Within DFT-r2SCAN, the neutral Cs vacancy in orthorhombic CsAlH2 [Cmcm] (64-atom cell) is found to have a mean radial shift ⟨Δr⟩ of the defect's first neighbours (negative if inward) of 0.050 Å and a maximum displacement of a host atom from its unrelaxed position of 0.257 Å.
Within DFT-r2SCAN, the (010) surface of Sc3AsTe3 [P21/m] (3.9 Å film) is found to have an IP of 5.4 eV.
Within OFR2, hexagonal Hf6CrSn2 [P-62m] is found to have a volume of 20 Å^3/atom.
tetragonal GeC3 [P-4m2] was studied in DFT-PBEsol, where its volume equals 9 Å^3/atom.
tetragonal RhCu4Al5 (101) [P4/m] (10.9 Å film) was studied in r²SCAN+rVV10, where its surface energy σ equals 1.9 J/m^2.
Within MS-B86bl, the neutral N interstitial in orthorhombic Ir5RhAl6 [Cmmm] (36-atom cell, from the pure elements) (remark: doubtful: it includes the strain energy of another functional's geometry) is found to have a formation enthalpy of 4.0 eV.
The neutral Se vacancy (site 1 of 3) in monoclinic PtNb2Se6 [C2/m] (27-atom cell) was studied in rMS-RPBEl, where its near-Fermi-level density of states (DOS, window half-width ≈ 0.4 eV) equals 0.310 states/eV per atom.
The (110) surface of Ge3Se4 [C2/m] (3.6 Å film) was studied in DFT-PBEsol, where its average nearest-neighbor distance equals 2.515 Å, its vertical distance between the film's topmost and bottommost nuclei equals 2.346 Å and its minimum nearest-neighbour distance equals 2.487 Å.
A 2D form of monoclinic ScBi2SbTe6 [Pm] (1 layer) was studied in HISS (remark: doubtful), where its electron affinity equals 4.4 eV.
Within DFT (LDA), tetragonal Rb2NiCl5 (100) [I4mm] (10.5 Å film) is found to have an IP of 6.3 eV.
monoclinic Ba4Sr3Ca2 [C2/m] was studied in vdW-DF3-opt2 (remark: doubtful: it includes the strain energy of another functional's geometry), where its formation enthalpy equals 0.0 eV/atom.
A neutral Al vacancy (site 2 of 5) in GaAl5P2As4 [P3m1] (48-atom cell, from the pure elements) was studied in PET-OMat-S (machine-learned potential), where its formation enthalpy equals 3.7 eV.
Within DFT-HSE06, rhombohedral Mn3Co2Te6 [R-3] is found to have a calculated band-gap energy of 0.0 eV.
Within DFT-PBEsol, orthorhombic LaGaSe2 (010) [Pmc21] (11.6 Å film) is found to have an IP of 3.2 eV.
Within DFT (LDA), hexagonal TiSe2 [P63/mmc] is found to have a near-Fermi-level density of states (DOS, window half-width ≈ 0.4 eV) of 0.516 states/eV per atom.
Within DFT-PBEsol, Mo substituting for Zr in ZrRu3C [Pm-3m] (1 in 8) is found to have a substitution energy of 2.8 eV.
Within optB88-vdW, Hf substituting for Sc (site 1 of 3) in Sc3In3AlN7 [R3m] (1 in 9) (remark: doubtful: it includes the strain energy of another functional's geometry) is found to have a substitution energy of 0.2 eV.
CrCdO6I [P312] was studied in DFT-r2SCAN (remark: not the ground state), where its volume equals 12 Å^3/atom.
The neutral B vacancy in hexagonal TaFeB4 [P6/mmm] (24-atom cell) was studied in DFT-r2SCAN, where its near-Fermi-level density of states (DOS, window half-width ≈ 0.4 eV) equals 0.407 states/eV per atom.
A 2D form of monoclinic Zr2Sn2S7Se [Pm] (1 layer) was studied in rVV10, where its directionally averaged hole effective mass (harmonic mean) equals 0.400 m₀.
Within SevenNet-l3i5 (machine-learned potential), orthorhombic SrAuP [Cmc21] is found to have a lowest Γ-point phonon frequency excluding acoustic modes (imaginary reported as negative) of 33.78 cm-1.
Within DFT-PBEsol, tetragonal La4Y4Sc [I4/mmm] is found to have a lowest Γ-point phonon frequency excluding acoustic modes (imaginary reported as negative) of 58.26 cm-1.
The neutral Si vacancy (site 3 of 3) in tetragonal Ca2Ni3ZnSi4 [P-4m2] (30-atom cell) was studied in DFT (LDA), where its near-Fermi-level density of states (DOS, window half-width ≈ 0.4 eV) equals 0.476 states/eV per atom.
Within DFT-r2SCAN, a neutral Cu antisite on the As site (site 2 of 3) in tetragonal Sr2Cu6As5 [I4/mmm] (26-atom cell) is found to have a mean radial shift ⟨Δr⟩ of the defect's first neighbours (negative if inward) of -0.107 Å and a maximum displacement of a host atom from its unrelaxed position of 0.127 Å.
Mg on the Si site in tetragonal SiO2 [I-42d] (1 in 16) was studied in SevenNet-0 (machine-learned potential), where its substitution energy equals 6.3 eV.
tetragonal ordered Hg0.2Zn0.8Te [I-4m2] was studied in PET-MAD-S 1.6+D3(BJ) (machine-learned potential), where its volume equals 29 Å^3/atom.
The neutral Se vacancy (site 4 of 5) in trigonal Ti2Pt2Se5Te3 [P3m1] (36-atom cell) was studied in DFT (LDA), where its near-Fermi-level density of states (DOS, window half-width ≈ 0.4 eV) equals 0.599 states/eV per atom, its net spin magnetization integrated over the cell equals 0.002 μB and its maximum site-projected spin moment equals 0.001 μB.
Within HSE12s+SOC, tetragonal MgZrSb (001) [I4/mmm] (14.7 Å film) is found to have a workfunction of 3.5 eV.
Within PET-OMat-S (machine-learned potential), Ca substituting for Zr in c-Zr3N4 [I-43d] (1 in 12) is found to have a substitution energy of 3.7 eV.
Hf substituting for Sc in ScRuNiZn [F-43m] (1 in 8) was studied in DFT-r2SCAN, where its near-Fermi-level density of states (DOS, window half-width ≈ 0.4 eV) equals 0.593 states/eV per atom.
A neutral As-on-Fe antisite in SrFeRhAs2 [I-4m2] (25-atom cell, from the pure elements) was studied in DFT-PBEsol, where its formation enthalpy equals 1.4 eV.
Within PBEsol+DMFT, orthorhombic Nb2MnFe2Al [Cmcm] is found to have a calculated band-gap energy of 0.0 eV.